First-principles data

- intermetallic Ba3Au2 (10-10) surface (R-3), Ba2Au termination above Au: DFT (r2SCAN) specific surface energy 0.44 J/m^2
- zirconium tantalum carbide ZrTaC2 (R-3m), (10-11)-oriented surface, a half-occupied layer of Zr termination above C: DFT (r2SCAN) specific surface energy 2.91 J/m^2
- aluminum germanide Al8Ge (I4/mmm), (301)-oriented surface, Al8Ge termination above Al8Ge: DFT (r2SCAN) specific surface energy 0.84 J/m^2
- Gd2Cu(SO4)2(TeO3)2 (001) surface (P-1), Gd termination above O: DFT (r2SCAN) specific surface energy 0.72 J/m^2